r²SCAN predicts that a (201)-oriented surface of cubic Mo6IrGe (space group Pm-3) has a surface energy of 2.79 J/m2. r2SCAN+rVV10 gives rhombohedral MgTeS3 (space group R3c) a shear modulus of 28 GPa and a Young's modulus of 71 GPa.